gallium arsenide (GaAs), magnesium atom occupying a gallium lattice site adjacent to an arsenic-site vacancy, charge -2, atom: Ga with 3 As at 2.51 to 2.63 Å and 1 Mg at 2.89 Å, 2.0 Å from the defect by PBEsol ΔSCF on r2SCAN geometries (remark: such values missed their lab check, which had only other elements; one k-point can split like atoms by about 0.3 eV) -> ΔBE(Ga 2p) vs. defect-free bulk -1.03 eV
hexagonal cobalt (Co) [P6<sub>3</sub>/mmc], uniaxial deformation normal to the (10-10) planes, Poisson effect suppressed by GGA-PBEsol (remark: past the first instability in PBEsol) -> dilatation at 33% applied strain in tension 33.0 %, dilatation at 36% applied strain in tension 36.0 %